We ran r²SCAN+rVV10 on HgCd2O2(OH)Cl (C2/m) and found that its incompressibility is 32 GPa. We ran r²SCAN on KTi6Ru6Al2Bi2 (Amm2) and found that its magnetic moment per atom is 0.0 μ_B/atom. We ran r²SCAN+rVV10 on K28H26O (#8) and found that its modulus of elasticity in shear is 11 GPa and its elastic modulus (E) is 26 GPa. When the (001) surface of LuZrGa4 (I-4m2) is calculated with r²SCAN, the surface energy per unit area is 0.9 J/m^2. We ran r²SCAN+rVV10 on AcTaO4 (P2/c) and found that its modulus of elasticity in shear is 58 GPa and its elastic modulus (E) is 153 GPa. When HgBe2Te3 (Cmc21) is calculated with r²SCAN+rVV10, the ΔE_f is -0.3 eV atom⁻¹. We ran HSE06+D3 on LaCu3Se3 (Pnma) and found that its cell volume per atom is 19 Å³/atom. When the (10-10) Zn12Ir3Ru surface (#187) is calculated with r²SCAN, the surface energy per unit area is 1.1 J/m^2. We ran r²SCAN on Ir8Ag8O27 (#115) and found that its modulus of elasticity in shear is 82 GPa and its elastic modulus (E) is 209 GPa. When ThNH (#129) is calculated with HSE, the theoretical energy gap is 2.6 eV. We ran r²SCAN on Cu3LaAs2 (#12) and found that its magnetic moment per atom is 0.0 μ_B/atom. We ran r²SCAN on Fe2PtGe (P4/mmm) and found that its cell volume per atom is 14 Å³/atom. When ZrNb2WMoO13 (Pm) is calculated with r²SCAN, the magnetic moment per atom is 0.0 μ_B/atom. We ran r²SCAN+U on TaScMn2O6 (#146) and found that its ΔE_f is -3.0 eV atom⁻¹. When Bi2Sr9Te6 (#115) is calculated with r²SCAN+rVV10, the ΔE_f is -1.7 eV atom⁻¹. We ran r²SCAN on VMn3ON3 (#160) and found that its modulus of elasticity in shear is 49 GPa and its elastic modulus (E) is 131 GPa. When the (12-31) Al3Sr3Ge2SbO14 surface (#150) is calculated with r²SCAN (remark: may be polar), the surface energy per unit area is 1.4 J/m^2. We ran r²SCAN on As2O5 (P212121) and found that its magnetic moment per atom is 0.0 μ_B/atom. We ran r²SCAN+rVV10 on MoTaAgS4 (#10) and found that its calculated density is 6.62 g/cm^3, its decomposition energy ΔE_d (compound minus competing phases) is 15 meV atom⁻¹ and its E_coh is 5.19 eV atom⁻¹. When the (011) Cu2ZrP2 surface (#62) is calculated with RPBE, the RPBE ΔE_ads(*H) is 0.32 eV, the *CO adsorption energy ΔE from RPBE is -0.67 eV and the E_ads(H) − E_ads(CO) (RPBE) is 0.99 eV. When Zn4MgS5 (#44) is calculated with HSE, the theoretical direct band gap is 3.31 eV. When Co4Th7Ge2Si7 (#11) is calculated with r²SCAN, the incompressibility is 116 GPa. We ran a calculation of effective masses (r²SCAN on HSE06's structure, without spin-orbit coupling) on zinc silicon nitride (#156) and found that its vertical energy spacing from the valence band edge to the next band below is 0.00 eV. We ran r²SCAN+rVV10 on In2Mn3Cl8 (#12) and found that its incompressibility is 22 GPa.